First-principles data

- magnesium zinc nickel oxide (Mg₂ZnNiO₄) [#10]: r2SCAN+U average QTAIM atomic volume of Mg 4.4 Å³, average QTAIM atomic volume of Zn 8.4 Å³, average QTAIM atomic volume of Ni 8.7 Å³, average QTAIM atomic volume of O 12.2 Å³